Simulation summary

Task: estimate the PBEsol on HSE06 geometries result for a Li interstitial complexed with Mn replacing Ga (Li_i–Mn_Ga) in wurtzite GaN (+1 charge state, S = 2, near-C1 symmetry).
Answer: integrated spin density summed over all Ga sites 0.15 electrons, integrated spin density summed over all Li sites 0.03 electrons, integrated spin density summed over all Mn sites 3.53 electrons and integrated spin density summed over all N sites 0.30 electrons

Task: estimate the rev-vdW-DF2 result for SiH2I2/PtSi(011) (b < a < c setting, Si-terminated) with 6.3 I/nm² preadsorbed (cell cross-section 1.58 nm^2) (remark: this method missed its lab check on clean surfaces; the surface itself rearranges; it binds differently on the clean surface).
Answer: adsorption energy relative to that on the clean surface (positive = destabilized) 0.15 eV

Task: estimate the HSE06 (partly with r2SCAN force constants) + T-matrix and Boltzmann transport result for H replacing C (H_C) in 4H-SiC (P63mc) (polytype 4H, site C(k), defect charge -1, H off-site after relaxation, free-carrier scattering excluded, 1E20 defects/cm3) (remark: the same calculation in r2SCAN missed its lab check on dopants that give free carriers; the defect's scattering is probably a little low; from a small supercell, whose images affect the defect strongly; rough, as an atom is too loosely held to be harmonic).
Answer: lattice thermal conductivity perpendicular to the c axis at 300 K 93.3 W m-1 K-1 and c-axis lattice thermal conductivity κL at 300 K 99.4 W m-1 K-1

Task: estimate the harmonic transition-state theory on optB88-vdW//rev-vdW-DF2 result for the elementary step N2H4* → NH2NH* + H* on Cl-covered Ru(0001) with 5.9 preadsorbed Cl atoms per nm² (cell cross-section 1.02 nm^2) (remark: the same calculation in rev-vdW-DF2 missed its lab check on clean surfaces' barriers).
Answer: log10 of the forward rate constant in s⁻¹ at 200 °C 2.2, log10 of the forward rate constant in s⁻¹ at 300 °C 4.2, log10 of the forward rate constant in s⁻¹ at 400 °C 5.6 and log10 of the reverse rate constant in s⁻¹ at 300 °C, per site at unit coverages 3.9

Task: estimate the RPBE ΔSCF on r2SCAN+rVV10 geometries result for a C atom (bonded to 2 H and 2 C; one of 5 alike) of intact adsorbed (1,5-cyclooctadiene)(ethylcyclopentadienyl)iridium on O-covered Ir(111) (0.25 ML, fcc sites, 2×2) (adsorption density 0.98 nm⁻²) (remark: its lab check passed, but had no case like this; the hole is probably overscreened in this small cell; a charge-transfer final state, so the main line may lie higher).
Answer: C 1s BE (vs. EF, one-point calibration to experiment) 285.47 eV

Q: What does HSE06 (relaxed in HSE06) + transition-state theory with r2SCAN prefactors give for interstitial hydrogen in low-density amorphous InGaZnO4 (4.75 g/cm³) (remark: a learned potential made the glass; the activation energy is too high, to judge by measurements)?
A: The standard deviation over samples of the activation energy of the defect's diffusivity at charge +1, 100 to 400 °C is 0.28 eV.

Q: What does PBEsol on r2SCAN geometries give for an O vacancy (2.2 Å into the amorphous HfO2 from the electrode's outer plane; nearest its centre are N at 0.1 Å, Hf at 1.9 Å and Hf at 2.1 Å) in a stack of amorphous HfO2 between TiN(001) electrodes (remark: atoms' shifts narrowly missed their lab check; one small model of the interface; the stack has a lower, rebuilt form; includes a wider rearrangement of the stack; atoms move off their sites)?
A: The initial-state contribution to the defect-induced O 1s binding-energy shift of an atom 2.8 Å from the defect's center is 0.00 eV, the initial-state O 1s core-level shift (CLS) in binding energy due to the defect for a single atom at 3.0 Å from its centre (lower in value of 2 inequivalent sites there) is -0.23 eV, the initial-state contribution to the defect-induced O 1s binding-energy shift ΔEB of an individual atom 3.0 Å from the defect center (algebraically higher of 2 distinct shifts at that distance) is -0.09 eV, the initial-state contribution to the defect-induced N 1s binding-energy shift of an atom 3.0 Å from the defect's center is 0.03 eV, the initial-state N 1s core-level shift (CLS) in binding energy due to the defect for a single atom at 3.1 Å from its centre (lower in value of 2 inequivalent sites there) is -0.03 eV and the initial-state contribution to the defect-induced N 1s binding-energy shift ΔEB of an individual atom 3.1 Å from the defect center (algebraically higher of 2 distinct shifts at that distance) is 0.11 eV.

Q: What does HSE06 give for wurtzite ZnO co-doped with Na (16.7% of cation sites) and Y (16.7% of cation sites) (zero external stress, random alloy modelled by one Zn32Na8Y8O48 SQS) (remark: not checked against measurements)?
A: The ε⊥^S (static, E ⊥ c) is 9.87 and the εzz (static, z ∥ c) at constant strain is 13.90.

Task: estimate the HSE06-D3(BJ)//r2SCAN+rVV10 result for the reaction AlI3* → Al vacancy + AlI3(g) at a top Al atom (originally bonded to 5 F) on α-AlF3 (11-20) (1.39 nm^2 surface supercell) (remark: not checked against measurements; a state may be metastable).
Answer: energy to desorb the etch product 2.55 eV

Q: What does DD-r2SCAN give for a H interstitial complexed with a Hf-site vacancy (H_i–V_Hf) in m-HfO2 (total spin moment of 1 μB in the 0 charge state and 0 μB in the -1 charge state)?
A: The (-/0) thermodynamic transition level above the valence band edge is 2.18 eV and the (-/0) thermodynamic transition level below the conduction band edge is 4.40 eV.

Task: estimate the rev-vdW-DF2 result for subsurface interstitial O under the TiN(100) surface (the most weakly bound atom of an adsorbed layer of 5.6 O atoms/nm² (4 per cell), with the others left on the surface, most stable site up to 2.15 Å deep) (remark: this method missed its lab check on pure metals; a host atom moved far off its site; reference state: metastable, as a structure with a displaced host atom lies lower).
Answer: energy relative to the adsorbed state O* 2.39 eV

Q: What does PBEsol on r2SCAN geometries give for Au diffusion via vacancies in Nb2N (P-31m) (Nb-site substitutional–vacancy pair, vacancy also on the Nb site) (remark: not checked against measurements; activation energies built on it missed their lab check)?
A: The migration barrier within the (001) plane is 3.48 eV, the upper bound on the 3D migration barrier is 3.65 eV and the E_saddle,max (solute hops) − E_min (solute–vacancy pair) is 0.81 eV.

Q: What does HSE06 give for an As vacancy–H complex in the interface region of Al2O3 on the As-terminated (001) surface of GaAs (0.7 Å inside the GaAs from interface 1, where its top As-terminated (001) surface meets Al2O3) (remark: one site in one model; the glass itself may hold the carrier; its depth differs with its charge; this method missed its lab check)?
A: The 0/-1 CTL relative to the GaAs VBM is 0.84 eV.

Q: What does DD-PBE0 on HSE06 geometries give for Na replacing Mg complexed with B replacing Mg (Na_Mg–B_Mg) in rocksalt MgO (charge +1, spin 1/2, about C1 symmetry, nucleus: O with 5 Mg at 2.02 to 2.06 Å, 3.14 Å from the atom with the most spin)?
A: The isotropic hyperfine parameter a for ¹⁷O is -2.50 MHz, the anisotropic ¹⁷O hyperfine coupling constant b (A∥ = a + 2b) is -2.75 MHz, the ¹⁷O quadrupolar coupling constant CQ is 0.82 MHz and the Voronoi atomic spin population ρ is 0.014 electrons.

Q: What does r²SCAN give for an O atom (bonded to 2 In, 1 Ga and 1 Zn; to 3 In and 1 Ga without the defect; 3.30 Å from the defect) at an O vacancy with one H 3.2 Å away (charge -1; as H on metal; the missing O was bonded to 1 In, 1 Ga and 2 Zn; the metals nearest to the vacant site are Ga at 1.5 Å, In at 1.9 Å, Zn at 2.2 Å, In at 3.0 Å and In at 3.6 Å) in a-InGaZnO (In:Ga:Zn = 2:1:2) (remark: such values missed their lab check; a learned potential made the glass; metals trap two of the electrons, and in HSE06 such forms are almost never as stable as charge +1)?
A: The C_Q(¹⁷O) is 3.80 MHz and the quadrupolar asymmetry is 0.44.

Q: What does r2SCAN+rVV10 give for the band of the Si-O stretch of OH bonded to Si (mixed with the bend of OH bonded to Si; motion of the slab's own bonds; 10 modes per cell) at the reacting site before the step O-H* + HfCp2Cl2 → O-Hf(C5H5)2Cl* + HCl on α-cristobalite SiO2(101) with 4.9 single silanols per nm² (1.6 nm² cell) (remark: such values missed their lab check in r2SCAN+rVV10)?
A: The harmonic vibrational frequency of the band's lowest mode is 888 cm^-1, the harmonic frequency ω of the band's highest-frequency mode is 957 cm^-1, the harmonic infrared absorption frequency for surface-normal polarisation is 935 cm^-1 and the ω_harm (E ∥ surface) is 912 cm^-1.